Calculated properties

Crystal, Symmetry, Case, Method, Remark, Result
Ba2CrSbO6, Fm-3m, "+1.5% biaxial strain in the (111) plane, other dimensions held", r²SCAN, without LO-TO splitting, highest optical phonon frequency at Γ 708 cm-1
Mg2Si2P2SbAs, P1, -, PBEsol+SOC, doubtful: it includes the strain energy of another functional's geometry, ΔH_f -0.3 eV atom⁻¹
Zr₂AuAg, Pmm2, -, r²SCAN, -, theoretical density 10.33 g/cm^3; average nearest-neighbour interatomic distance 2.939 Å; unit cell dimension a 3.021 Å; unit-cell parameter b 4.962 Å; c-axis lattice parameter 5.226 Å; average distance from the Ag site to its 12 nearest neighbors 3.022 Å
CdCN₂, R3̄m, -1% biaxial strain parallel to (0001), GW (G₀W₀@HSE06), -, "calculated direct gap E_g,dir 4.317 eV"